Simulation summary

We ran DFT-r2SCAN on an O atom (bonded to 2 In and 2 Zn; 3.36 Å from the defect) at an O vacancy (charge +2; the missing O was bonded to 1 Ga and 2 Zn; nearest metals Zn at 2.4 Å, Zn at 2.5 Å, Ga at 3.0 Å, Zn at 3.6 Å and Zn at 3.6 Å) in amorphous In-Ga-Zn oxide (In:Ga:Zn = 1:1:2) (remark: not checked against measurements; a learned potential made the glass; without the cell's charged background, about 0.2 eV higher per unit of positive charge; with the core hole its sign may differ) and found that its initial-state oxygen 1s core-electron binding energy minus its mean value in the film without defects is -0.42 eV and its initial-state contribution to the O 1s binding energy shift, referenced to the same atom with no defect present is 0.14 eV.
We ran DFT-r2SCAN on an O atom (neighbours In at 2.07 Å (which has 5 O), In at 2.10 Å (5 O), In at 2.24 Å (6 O), In at 2.33 Å (6 O)) in amorphous InGaZnO_x (In/Ga/Zn molar ratio 3/1/1) (non-defective cell, melt-quench realization 1) (remark: not checked against measurements; a learned potential made the glass) and found that its initial-state oxygen 1s core-electron binding energy minus its mean value in the film without defects is 0.16 eV.
We ran DFT-r2SCAN on an O atom (bonded to 2 Ga and 1 Zn; 2.96 Å from the defect) at interstitial H (charge -1; as H on metal; nearest metals Zn at 1.6 Å, In at 1.8 Å, In at 3.4 Å, In at 3.4 Å and Zn at 3.4 Å) in a-InGaZnO4 cooled at a rate of 3 × 10¹² K/s (remark: not checked against measurements; a learned potential made the glass; usually not the lowest form at this charge; includes a lasting rearrangement of the glass; without the cell's charged background, about 0.2 eV higher per unit of positive charge; with the core hole its sign may differ) and found that its initial-state oxygen 1s core-electron binding energy minus its mean value in the film without defects is 0.37 eV and its initial-state contribution to the O 1s binding energy shift, referenced to the same atom with no defect present is 0.19 eV.
When an O atom (bonded to 2 Ga and 2 Zn; 2.60 Å from the defect) at an O vacancy holding two H (charge +2; as one H on metal and a hydroxyl; the missing O was bonded to 1 Ga and 3 Zn; nearest metals Ga at 1.7 Å, Zn at 2.0 Å, Zn at 2.1 Å, Zn at 2.4 Å and Ga at 3.3 Å) in amorphous InGaZnO_x (In/Ga/Zn molar ratio 1/3/6) is calculated with DFT-r2SCAN (remark: not checked against measurements; a learned potential made the glass; includes a lasting rearrangement of the glass; without the cell's charged background, about 0.2 eV higher per unit of positive charge; with the core hole its sign may differ), the initial-state oxygen 1s core-electron binding energy minus its mean value in the film without defects is 0.31 eV and the initial-state contribution to the O 1s binding energy shift, referenced to the same atom with no defect present is 0.07 eV.